| Formula | Method | Remark | Result |
|---|---|---|---|
| Cu monomer on Co(0001) with a quarter of the first-layer atoms replaced by Ti | r2SCAN+rVV10 | not checked against measurements; the added element's arrangement is assumed | Ed (hopping, easiest direction) 0.594 eV |
| a single Mo adatom on Si(111), with one Cl on each top Si atom | r2SCAN+rVV10 | this method missed its lab check on barriers; the search for paths was incomplete; a lower route may have been missed; a saddle lies slightly off the traced path; it has partly or wholly broken a bond of the surface; assumes that the spin changes freely along the path | Ed (hopping, easiest direction) 0.786 eV |
| single Co adatom on a 1-ML pseudomorphic Co film on Cu(111) | r2SCAN+rVV10 | not checked against measurements; the added element's arrangement is assumed | Ed (hopping, easiest direction) 0.081 eV |
| lone Ru adatom on an Co-doped Ru(0001) surface (1/4 of top-layer sites substituted) | RPBE | not checked against measurements; the added element's arrangement is assumed | Ed (hopping, easiest direction) 0.581 eV |
| single Mo adatom on the Mo/Ta(110) surface alloy with 25% Mo in the top layer | r2SCAN+rVV10 | not checked against measurements; the added element's arrangement is assumed | Ed (hopping, easiest direction) 1.103 eV |
| single ruthenium atom on the (100) face of molybdenum | r2SCAN+rVV10 | this method missed its lab check on barriers; the program warned about an electronic state; the slab's magnetism may be an artefact | Ed (hopping, easiest direction) 1.151 eV |
| single H adatom on bare rutile TiO2(110) | HSE06//r2SCAN+rVV10 | the same calculation in r2SCAN+rVV10 missed its lab check on barriers; the program warned about an electronic state; may depend on the cell and k-mesh; depends on the slab's thickness | Ed (hopping, easiest direction) 1.261 eV; surface migration energy by the hopping mechanism, second easiest direction 2.252 eV |
| single copper atom on the (211) face of tungsten | PBEsol | the same calculation in r2SCAN+rVV10 missed its lab check on barriers | Ed (hopping, easiest direction) 0.361 eV; surface migration energy by the hopping mechanism, second easiest direction 0.956 eV |
| Si adatom on bare TiN(100) | RPBE | the same calculation in r2SCAN+rVV10 missed its lab check on barriers | Ed (hopping, easiest direction) 0.837 eV |
| single carbon atom on the (111) face of iridium | RPBE | the same calculation in r2SCAN+rVV10 missed its lab check on barriers | Ed (hopping, easiest direction) 0.714 eV |
| single molybdenum atom on the (110) face of iron | r2SCAN+rVV10 | this method missed its lab check on barriers; functionals disagree on its spin | Ed (hopping, easiest direction) 0.238 eV |
| Si/β-Mo₂N(001) (single adatom, clean surface) | rev-vdW-DF2 | the same calculation in r2SCAN+rVV10 missed its lab check on barriers | Ed (hopping, easiest direction) 1.439 eV |